DFT (PBEsol) gives a 2D slab of LuLaTe6 (-1.2% equibiaxial in-plane strain) (remark: doubtful) a work function of 4.7 eV.
DFT (PBEsol) gives RuFeS4 (#10) (+1.5% (010) biaxial strain, out-of-plane dimension fixed) (remark: doubtful) a static dielectric constant of 26.